DFT results

Q: What does optB88-vdW//rev-vdW-DF2 give for the elementary step BH* → B* + H* on Cl/Mo(110) (Cl precoverage 8.9 nm⁻²) (in-plane cell area 1.12 nm²) (remark: the same calculation in rev-vdW-DF2 missed its lab check on clean surfaces' barriers; the surface itself rearranges; the layer rearranges into a higher form than its reference, and a lower one may exist; an adsorbed atom has sunk below the surface; the barrier may be too high, as the path starts above the reactants' lowest state)?
A: The reverse activation barrier from the separately adsorbed products is 0.83 eV.